DFT results

Formula  Space group  Case  Theory  Average outward relaxation of the first-neighbor shell around the defect [Å]  Maximum atomic displacement in the host lattice [Å]
ordered GaP₀.₅As₀.₅  P2₁/m, #11  neutral vacancy on the As sublattice (VAs), 32-atom supercell  r2SCAN  -0.142  0.336